Calculated properties

Compound & Space group & Functional & Remark & Formation energy [eV per atom] \\
\hline
NbAuSe$_{2}$ & P6$_{3}$/mmc, no. 194 & DFT-PBEsol & - & -0.60 \\
La$_{4}$Co$_{2}$Zn$_{3}$ & P2/m, no. 10 & DFT-PBEsol & - & -0.22 \\
In3AlP2Sb2 & Cmm2 & DFT-PBEsol & - & -0.13 \\
hexagonal zirconium monoxide & - & DFT-HSE06 & doubtful: it includes the strain energy of another functional's geometry & -2.79 \\
Nb$_{12}$Ga$_{6}$BC$_{5}$ & P$\bar{3}$1m, no. 162 & DFT-PBEsol & - & -0.62 \\
HfZrCoSi$_{2}$ & C2/m, no. 12 & DFT-r2SCAN & - & -0.88 \\
Zr3Re8Al & P3m1 & DFT-PBEsol & - & -0.26 \\
VW3Co4Ge4 & Pm & BLYP & doubtful: it includes the strain energy of another functional's geometry & 0.12 \\